Calculated properties

Q: What does r²SCAN molecular dynamics give for a recoiling Si atom in Si (Fd-3m) (bonded to 4 Si, 144-atom cell at 0 K, kicked along [-0.6 1 -0.49], 18° from pointing at a bonded neighbour, on a line that passes 0.7 Å from the Si atom 2.2 Å ahead, one trajectory after a recoil of 14.3 eV) (remark: from the last frame, without relaxing)?
A: The final number of silicon vacancies (V_Si) is 1, the number of displaced atoms remaining (interstitial, off-site or antisite) is 2, the like-atom replacement count is 0.00 and the distance between the initial and final positions of the primary knock-on atom (PKA) is 1.2 Å.